Calculated properties

Be on B's site next to C on N's site in BN [F-43m] (charge 0) was studied in DFT-r2SCAN (remark: such values missed their lab check, which had only other elements), where its ΔE_B(B 1s) relative to the perfect crystal (initial state, mean of 3 atoms 2.0 Å from the defect centre) equals -0.63 eV, its ΔE_B(B 1s) relative to the perfect crystal (initial state, mean of 2 atoms 2.7 Å from the defect centre) equals -0.18 eV and its ΔE_B(B 1s) relative to the perfect crystal (initial state, mean of 3 atoms 3.2 Å from the defect centre) equals 0.05 eV.
Within RPBE + transition-state theory with r2SCAN vibrations, tetragonal Al3Hf [I4/mmm, tetragonal] (off-stoichiometric, +0.2 at.% Al, Strukturbericht D0_22) (remark: the same calculation in r2SCAN missed its lab check on diffusion in compounds; a lower path may exist) is found to have a diffusion activation energy Q of Al in the c direction at 300 °C (net atomic transport, not tracer) of 1.76 eV, a log10 of the mass-transport (non-tracer) diffusion coefficient of Al along the c axis in cm²/s at 100 °C of -26.1, a log10 of the mass-transport (non-tracer) diffusion coefficient of Al along the c axis in cm²/s at 300 °C of -17.8 and a log10 of the mass-transport (non-tracer) diffusion coefficient of Al along the c axis in cm²/s at 400 °C of -15.5.
Within r2SCAN+rVV10, OH-bearing a-InGaZnO4 + 5.2 HCl(ads)/nm² in a rearranged geometry (surface area of 1.16 nm² per cell) (remark: a rebuilt layer, which a real surface needn't reach; one patch of a glass that a learned potential made) is found to have a highest occupied energy level in the top half of the slab with respect to vacuum of -7.50 eV and a CBM of the slab's upper half vs. vacuum of -5.26 eV.
One impact of a neutral 25 eV Ar atom on β-Si3N4(0001) with 6.0 NH2/nm² and 6.0 NH/nm² after substituting F for 4.0 NH2/nm² (along the normal, aimed 0.1 Å from the highest Si atom, closest distance of the line 0.54 Å to H 0.8 Å above the top and 0.95 Å to N at the top, with the slab at 0 K, depths taken from the host's highest atom, positive beneath, negative above) was studied in r2SCAN molecular dynamics (remark: the total energy wasn't well conserved; one trajectory, not a mean), where its projectile kinetic energy at 45.4 fs equals 4.03 eV, its projectile kinetic energy at 46.9 fs equals 3.28 eV, its projectile kinetic energy at 86.9 fs equals 2.61 eV, its projectile kinetic energy at 102.6 fs equals 3.53 eV, its projectile kinetic energy at 117 fs equals 4.06 eV and its projectile kinetic energy at 144 fs equals 4.16 eV.
V dissolved in orthorhombic TiSi2 [Cmcm, orthorhombic] (Δμ_i ≤ 0 and vacancy E_f ≥ 0 as the only bounds on the rich limits, no limits from other compounds) was studied in RPBE on r2SCAN geometries (remark: not checked against measurements), where its activation energy for interstitial diffusion at equilibrium under Ti-rich conditions, referenced to the most stable site equals 4.79 eV and its activation energy for interstitial diffusion at equilibrium under Si-rich conditions, referenced to the most stable site equals 5.36 eV.
Interstitial iridium (Ir_i) diffusion in cubic Ta [Im-3m, cubic] was studied in DFT-r2SCAN, where its Bader charge of Ir in the lowest-energy configuration equals -1.99 e, its magnetic moment of Ir in the lowest-energy state equals 0 Bohr magnetons, its relaxation volume in the lowest-energy state equals 24.2 Å³ and its closest Ir-Ta contact in the lowest-energy structure equals 2.35 angstrom.
Within r2SCAN on HSE06 geometries, Zn_Al-Va_Al in AlN (charge 0, spin 1, about Cs symmetry, nucleus: Zn with 4 N at 1.98 to 2.04 Å, part of the defect, 3.16 Å from the atom with the most spin) (remark: the ground state is unsure; may be spin-contaminated) is found to have a ⁶⁷Zn electric quadrupole coupling e²qQ/h of 14.1 MHz and a spin-up minus spin-down electron count in the atom's Voronoi cell of -0.017 electrons.
Within HSE06//r2SCAN+rVV10, the removal of one surface atom as H2O(g) on aminated (001) surface of monoclinic HfO2, bearing bridging NH2 and OH at 3.8 and 3.8 nm⁻², respectively, after adsorbing 5.7 HF per nm² (surface area of 1.05 nm² per cell) (remark: not checked against measurements; a rebuilt layer, which a real surface needn't reach; an upper bound; the starting surface has a lower form) is found to have a removal energy of the most easily removed site found, with surface species providing any ligands of 1.43 eV.
Cd on Ga's site next to Sc on Ga's site in wurtzite GaN [P63mc] (charge 0, spin 1/2, about Cs symmetry, nucleus: N with 2 Ga at 1.89 Å, 1 Sc at 2.04 Å and 1 Cd at 2.14 Å, 3.49 Å from the atom with the most spin) was studied in DFT-HSE06, where its p-orbital spin population in the atom's PAW sphere equals 0.047 electrons.
An O atom (bonded to 3 In and 1 Zn; 3.72 Å from the defect) at two interstitial H from a split H2 (charge 0; as one H on metal and a hydroxyl; the metals nearest to either H are Zn at 1.8 Å, In at 2.0 Å, Zn at 2.5 Å, In at 2.6 Å and In at 2.6 Å) in amorphous In-Zn mixed oxide with a molar In-to-Zn ratio of 2:1 was studied in DFT-r2SCAN (remark: such values missed their lab check; a learned potential made the glass), where its nuclear quadrupole coupling constant C_Q of ¹⁷O equals 2.02 MHz and its quadrupole asymmetry parameter η equals 0.88.
Within rev-vdW-DF2, (CH3)2NNH2(ad) on a Mo(110) slab preloaded with 2.3 C5H4Et groups per nm² (in-plane cell area 1.75 nm²) (remark: this method missed its lab check on clean surfaces) is found to have an E_ad (negative = bound) of -0.87 eV.
the reaction HfCl4* + SiI3* → HfCl3* + SiClI3* on Si-terminated HfSi(210) (axes b < c < a) was studied in r2SCAN+rVV10//rev-vdW-DF2 (remark: the same calculation in rev-vdW-DF2 missed its lab check; an adsorbate has partly split; close to its periodic image, so may depend on the cell's size; the barrier may be too low, as DFT didn't follow the whole path; a much lower path may exist), where its activation energy E_a (reference: reactants adsorbed separately) equals 1.79 eV.
the aqueous reaction HOCl + GeH(OH)2(SiH3) → HCl + GeH(OH)2(OSiH3) (undissociated molecules at 1 mol/L in pure water, no explicit solvent) was studied in DLPNO-CCSD(T)/CBS//B3LYP-D4 plus ωB97M-V/SMD solvation (remark: checked against only a few measurements), where its free-energy change ΔG from reactants to products at 25 °C equals -373.5 kJ/mol.
Within ωB97M-V/SMD//B3LYP-D4, the aqueous cleavage of the Ge-O bond of Ge(OH)3-OSiH3 (a cluster model of SiGe's oxide) by water (no further explicit waters, etchant at 1 mol/L, direct path with no adduct) (remark: this method missed its lab check; the change with temperature is unreliable) is found to have an effective activation Gibbs energy at 80 °C (maximum rise above the lowest preceding minimum, reactants included) of 112.9 kJ/mol, a decadic logarithm of the Eyring–Polanyi rate per bond in s⁻¹ at 80 °C in neat water of -3.8, an effective activation Gibbs energy at 160 °C (maximum rise above the lowest preceding minimum, reactants included) of 121.9 kJ/mol and a decadic logarithm of the Eyring–Polanyi rate per bond in s⁻¹ at 160 °C in neat water of -1.7.
Within r2SCAN+rVV10, the reaction O-H* + SiHMe3 → O-SiMe3* + H2 (first ligand exchange) on α-cristobalite SiO2(101) with 4.9 single silanols per nm² (1.63 nm² cell) (remark: not checked against measurements) is found to have an E_ads before reaction (negative = bound) of -0.43 eV, a ΔE from infinitely separated reactants to infinitely separated products of -1.37 eV, an energy change on going from infinitely separated reactants to surface-bound products, before any desorb of -1.44 eV and a ΔE for desorption of the volatile product of 0.07 eV.
a 3-atom Co cluster on TiN(111) with a complete O overlayer continuing the N sublattice and H on a third of the O (lowest-energy geometry found, no chemical reaction with the support) was studied in r2SCAN+rVV10 (remark: this method missed its lab check; rests on an intact structure that is metastable against reacting with the surface; an idealized termination; the reference is hcp Co, though this method puts fcc lower), where its E_f/atom, referenced to the bulk metal equals 2.44 eV.
the gas-phase dissociative ionization e⁻ + YEt2(NH2) → YEt(NH2)⁺ (rearranged) + C2H5 + 2 e⁻ was studied in r2SCAN-D4//ωB97X-D3(BJ) (remark: not checked against measurements), where its thermochemical threshold at 0 K equals 7.71 eV.
Within vdW-DF2, WF6 on Pt(111) with one fcc-hollow O per four surface Pt atoms in a (2×2) arrangement (intact molecule, surface coverage 0.94 nm^-2) (remark: not checked against measurements) is found to have an energy of adsorption, negative when adsorption is favorable of -0.32 eV.
Mg_Si-O_C in 4H-SiC (4H polytype, charge +1, spin 1/2, on the hexagonal site of C and the quasi-cubic site of Si, about C1 symmetry, nucleus: C with 4 Si at 1.88 to 1.90 Å, 2.89 Å from the atom with the most spin, the higher in isotropic coupling's size of 2 such) was studied in DD-PBE0 on HSE06 geometries, where its isotropic ¹³C hyperfine coupling constant equals 12.1 MHz, its ¹³C anisotropic hyperfine parameter b (A∥ = a + 2b) equals 6.61 MHz and its spin-up minus spin-down electron count in the atom's Voronoi cell equals 0.059 electrons.
Within HSE06 on r2SCAN geometries, La_i in amorphous ZrSiO4 (charge state +3, E_F at midgap, averaged over the lowest-energy site of each cell) (remark: not checked against measurements; a learned potential made the glass) is found to have an insertion energy relative to an isolated La atom of -10.06 eV.
Zn_i in amorphous Y2O3 (charge state +1, E_F at midgap, averaged over the lowest-energy site of each cell) was studied in DD-PBE0 on r2SCAN geometries (remark: not checked against measurements; a learned potential made the glass; the glass settled further in some cells), where its insertion energy relative to an isolated Zn atom equals -1.29 eV.
The reaction SiHCl3(g) → SiHCl2* + Cl* (dissociative adsorption; SiHCl2 goes to the Ge atom and Cl to the Sn atom) at the two atoms of one dimer (bare Ge and bare Sn) on otherwise H-passivated Ge(001)-2×1 surface (A = 2.56 nm² per surface cell) was studied in HSE06-D3(BJ)//r2SCAN+rVV10 with a ωB97M-V cluster correction (remark: r2SCAN+rVV10 missed its lab check on barriers), where its activation barrier relative to the adsorbed state equals 0.73 eV, its ΔE‡ measured from the infinitely separated reactants equals 0.13 eV, its reverse barrier equals 1.77 eV and its overall barrier height, largest energy difference between any state and a later, higher one equals 0.73 eV.
An O atom (bonded to 4 In; 3.37 Å from the defect) at an O vacancy (charge +2; the missing O was bonded to 1 In, 2 Ga and 1 Zn; nearest metals In at 1.9 Å, Ga at 2.2 Å, Zn at 2.2 Å, Ga at 2.3 Å and Zn at 2.9 Å) in amorphous oxide with a metal composition of In:Ga:Zn = 2:1:1 was studied in HSE06 on r2SCAN geometries (remark: such values missed their lab check; a learned potential made the glass; the sign means little, as η is near 1), where its nuclear quadrupole coupling constant C_Q of ¹⁷O equals -1.84 MHz.
Within LC-ωPBE-D3(BJ)/SMD//B3LYP-D4, the aqueous oxidation of the Si-B bond of SiH2(OH)-BH3⁻ (a cluster model of boron-doped silicon) by H2O2 with NH3 (3 further explicit waters, etchant at 1 mol/L, its parts already together, an alternative to the lowest path found, multistep oxidation) (remark: this method missed its lab check) is found to have an effective activation Gibbs energy at 25 °C (maximum rise above the lowest preceding minimum, reactants included) of 132.5 kJ/mol.